| crystal | symmetry | system | method | remark | substitution energy E_sub [eV] |
|---|---|---|---|---|---|
| marcasite-type RuN2 | - | Cu atom occupying a Ru lattice site, 1 in 8 | HSE06 | - | 1.19 |
| triclinic Au2Cu13 | P-1, no. 2 | Li atom occupying an Au lattice site, 1 in 4 | r2SCAN | - | -0.18 |
| hexagonal MoAl5 | P6322, no. 182 | Ru atom occupying an Al lattice site (site 2 of 3), 1 in 40 | r2SCAN+SOC | - | 0.23 |
| hexagonal Sc4CuC2Sb | P-6m2, no. 187 | Ge atom occupying a Sb lattice site, 1 in 4 | r2SCAN | doubtful: the cells may differ in a second way, such as a distortion that only some of them made, so their differences needn't come from the stated change | 0.26 |
| tetragonal Fe4TiSi3 | P4/mmm, no. 123 | P atom occupying a Si lattice site (site 1 of 3), 1 in 12 | r2SCAN | - | 1.16 |
| orthorhombic Ir2Si | Pnma, no. 62 | Bi atom occupying an Ir lattice site (site 1 of 2), 1 in 16 | optB88-vdW | doubtful: it includes the strain energy of another functional's geometry | 3.63 |
| rhombohedral Zn5SSe3Te | R3m, no. 160 | Br atom occupying a S lattice site, 1 in 4 | HSE06 | doubtful: it includes the strain energy of another functional's geometry | 1.70 |
| hexagonal WSi2 | P6222 | Ce substituting for W, 1 in 9 | SevenNet-0 (machine-learned potential) | - | -0.18 |
| FrRb2Au3Bi2 | R-3m | P substituting for Bi, 1 in 8 | PBEsol | - | -0.51 |
| hexagonal Hf5Si3 | P63/mcm, no. 193 | Ca atom occupying a Hf lattice site (15-fold site), 1 in 20 | PBEsol | - | 1.33 |
| ε-FeSi-type NiSi | - | Sn atom occupying a Si lattice site, 1 in 16 | SG4 | - | 1.53 |
| hexagonal Ag2Sn | P-62m, no. 189 | Zn atom occupying an Ag lattice site (13-fold site), 1 in 18 | PBEsol | - | 0.39 |